Simulation summary

w-AlN by GW (G0W0@PBEsol) -> computed VBM–CBM gap 5.8 eV; vs measured: band gap = 6.1 eV (wurtzite, 0 K)
Si-I by GW (G0W0@PBE) -> computed VBM–CBM gap 1.1 eV; vs measured: band gap = 1.11 eV (diamond, 298 K)